Computed values

Q: What does rev-vdW-DF2 give for RhCl2 on Rh(111)?
A: The shortest adsorbate-surface Rh-Rh bond length is 2.48 Å, the shortest adsorbate-to-substrate Cl–Rh bond distance is 2.40 Å and the longest Rh-Cl bond length in the adsorbate is 2.35 Å.